compound & case & functional & remark & result \\
\hline
clean TiN(100) & surface Ti atom (bonded to 5 N, and to C of the adsorbate; 0.1 Å below the adsorbate-free surface's top heavy atom; one of 4 alike) beside reacted CF (split into C (on N and Ti) and F (on Ti)), at a coverage of 0.86/nm² & RPBE ΔSCF on r2SCAN+rVV10 geometries & its lab check passed, but had no case like this; other products may be lower & titanium 2p3/2 core-electron binding energy shift (ΔCEBE) from the same level in the substrate 0.11 eV \\
amorphous Ga-Zn oxide (Ga:Zn = 5:1) & O atom (bonded to 2 Ga and 1 Zn; 2.76 Å from the defect) at an O vacancy holding one H (charge +1; as H on metal; the missing O was bonded to 2 Ga and 1 Zn; nearest metals Ga at 1.7 Å, Zn at 2.0 Å, Ga at 2.5 Å, Ga at 2.8 Å and Ga at 3.2 Å) & r²SCAN & not checked against measurements; a learned potential made the glass; without the cell's charged background, about 0.2 eV higher per unit of positive charge; with the core hole its sign may differ & initial-state O 1s binding energy relative to the average for oxygen in the defect-free film 0.07 eV; change in the atom's initial-state O 1s binding energy on introducing the defect 0.23 eV \\